- Al3O3N glass, reaction Al-O + NH3 → Al-NH2 + H-O of one molecule with one Al-O bond, at one 1.78 Å bond picked for a low transition state and for a low product, with the attacked Al bonded to 4 O and 1 N, and the leaving O to 3 Al at angles of 131° and 134° to the bond, in the product: r2SCAN+rVV10 (remark: a learned potential made the glass; other bonds change too; the attacked bond doesn't fully break) distance from the attacked Al to the leaving O 1.91 Å, distance from the attacked Al to the molecule's N 2.03 Å, distance from the molecule's N to the transferred H 2.64 Å, distance from the leaving O to the transferred H 0.97 Å
- amorphous LaAlO3, reaction Al-O + HF → Al-F + H-O of one molecule with one Al-O bond, at one 1.76 Å bond picked for a low transition state, with the attacked Al bonded to 4 O, and the leaving O to 1 Al and 3 La at angles of 84°, 123° and 131° to the bond, in the product: r2SCAN+rVV10 (remark: a learned potential made the glass; other bonds change too; the molecule falls apart with no barrier; the attacked bond doesn't fully break) distance from the attacked Al to the leaving O 1.86 Å, distance from the attacked Al to the molecule's F 1.94 Å, distance from the molecule's F to the transferred H 2.68 Å, distance from the leaving O to the transferred H 1.01 Å